DFT results

Sr2BN2Cl in R-3m; PBEsol; static dielectric constant κ: 8
Mg3S2Te in P3m1; PBE; static dielectric constant κ: 8